* monoclinic AlBN2 (No. 7): HSE06 calculated energy gap 3.92 eV
* (010) orthorhombic ordered Mg0.5Zn0.5S surface (No. 26), 6.8 Å thick: mBEEF conduction band minimum below the vacuum level 3.04 eV
* rhombohedral BiSbSeTe2 (No. 166), 2D sheet, layer number N = 1: rev-vdW-DF2 directionally averaged hole effective mass (harmonic mean) 0.298 m_e
* (10-10) trigonal ScHf2N3 surface (No. 164), 5.5 Å thick: r²SCAN density of states within about 0.2 eV of the Fermi energy 0.343 states/eV per atom
* CuFeCo4Se8 (I-4m2), neutral Se vacancy (next to 3 Co and 1 Fe), 28-atom cell, from the pure elements: r²SCAN (remark: not the ground state) energy of formation 2.65 eV
* monoclinic RhNbSe2Te2 (No. 6), sulfur substitutional on selenium (SSe) (next to 2 Nb and 1 Rh), 1 of 8 replaced: LDA (remark: doubtful: it includes the strain energy of another functional's geometry) substitution energy -0.57 eV
* monoclinic ordered In0.6Ga0.4P0.6Sb0.4 (No. 8): HSE06 calculated largest Eg near the Fermi energy 0.662 eV, calculated energy separation between the highest filled and lowest empty states 0.662 eV
* (100) tetragonal Ba2MgF6 surface (No. 139), 6.0 Å thick: HSE06 specific surface energy 0.54 J m⁻²
* monoclinic Ga7NP3As3 (No. 8), antimony substitutional on phosphorus (SbP) (site 2 of 3), 1 of 9 replaced: HSE06 (remark: doubtful: the cells may differ in a second way, such as a distortion that only some of them made, so their differences needn't come from the stated change) substitution energy -0.30 eV
* (11-20) trigonal TiVN surface (No. 156), 7.2 Å thick: PBEsol net magnetization 0.14 μB per atom
* L12 Fe3Ga (Pm-3m), Co substituting for Ga, 1 in 8: r²SCAN density of states within about 0.4 eV of the Fermi energy 0.551 states/eV per atom, spin polarization near the Fermi level -53.77 %, net μ_spin per cell 61.6 μ_B, largest local spin magnetic moment μ_spin 2.676 μ_B
* (101) tetragonal Hf3RhCo2 surface (No. 123), 11.9 Å thick: PBEsol specific surface energy 2.37 J m⁻²
* rhombohedral ScZrPSe (No. 160): PET-OMat-S (machine-learned potential) (remark: without LO-TO splitting) maximum zone-center phonon frequency (no LO-TO splitting) 375 cm^-1
* (100) orthorhombic Pd3Ag4 surface (No. 71), 5.6 Å thick: HSE06 (remark: doubtful) density of states within about 0.2 eV of the Fermi energy 0.208 states/eV per atom
* trigonal Cs3ClBr2 (No. 164), neutral bromine on the chlorine site (BrCl), supercell of 24 atoms: r²SCAN mean radial displacement of the defect's first coordination shell (positive outward) 0.072 Å, maximum host-atom displacement Δr_max 0.072 Å
* Sn2InSbTe5 (P21): optPBE-vdW (remark: doubtful: it includes the strain energy of another functional's geometry) formation energy from the elements -0.21 eV per atom
* trigonal AuCuIn2Sn4 (No. 156), neutral indium on the gold site (InAu), 32-atom cell, μi = μi(pure element): HSE06 (remark: doubtful: it includes the strain energy of another functional's geometry) energy of formation 0.69 eV
* rhombohedral InAl2BAs4 (No. 160), neutral arsenic on the aluminum site (AsAl) (site 2 of 2), supercell of 32 atoms: r²SCAN (remark: doubtful) net μ_spin per cell 0.222 μ_B, largest local spin magnetic moment μ_spin 0.043 μ_B
* monoclinic AgPtAu2Al4 (No. 4): AM05 (remark: doubtful: it includes the strain energy of another functional's geometry) energy relative to the composition-weighted average of AgAuAl2 and PtAuAl2 in their P-1 forms 3.336 meV per atom
* Ru3Ir (P-6m2): LDA density of states within about 0.2 eV of the Fermi energy 0.763 states/eV per atom, Fermi-surface average of vF 6.090 10⁵ m/s
* hexagonal GdCuO2 (No. 194), zirconium substitutional on gadolinium (ZrGd), 1 of 8 replaced: r²SCAN net μ_spin per cell 50 μ_B, largest local spin magnetic moment μ_spin 6.924 μ_B
* (010) monoclinic Ti2Te3 surface (No. 12), 5.6 Å thick: HSE12s ionisation energy 4.47 eV
* FeAl (Imma), (010) surface, 8.0 Å film: r2SCAN+rVV10 work function 4.69 eV
* (101) tetragonal Ru4FeGa5 surface (No. 123), 11.7 Å thick: PBEsol calculated energy gap 0.00 eV